Computed values

Within r2SCAN meta-GGA, the (210) surface of AcNiSb [F-43m, No. 216] (NSP calculation) (remark: perhaps lowered by a distortion) is found to have a γ_surf of 0.83 J/m2.
Within r2SCAN+rVV10, the (310) surface of Cu2F6K [Ima2, No. 46] is found to have a γ_surf of 0.60 J/m2.